amorphous oxide of In and Zn in the atomic ratio 2:1, O atom (neighbours In at 2.05 Å (which has 5 O), In at 2.13 Å (4 O), In at 2.19 Å (5 O); 3.24 Å from the defect) at an O vacancy (charge 0; the missing O was bonded to 3 In and 1 Zn; nearest metals In at 2.0 Å, In at 2.1 Å, In at 2.5 Å, Zn at 2.8 Å and In at 3.0 Å) / HSE06 on r2SCAN geometries (remark: such values missed their lab check; a learned potential made the glass; it may ionize in a larger cell) / ¹⁷O quadrupolar coupling constant C_Q: 4.68 MHz / η (EFG): 0.40
amorphous In-Zn oxide (In:Zn = 1:3), O atom (bonded to 4 Zn; 3.90 Å from the defect) at an O vacancy holding one H (charge +1; as H on metal; the missing O was bonded to 1 In and 3 Zn; nearest metals In at 1.8 Å, Zn at 2.1 Å, Zn at 2.2 Å, Zn at 2.2 Å and In at 3.3 Å) / r2SCAN (remark: such values missed their lab check; a learned potential made the glass) / ¹⁷O quadrupolar coupling constant C_Q: 3.44 MHz / η (EFG): 0.24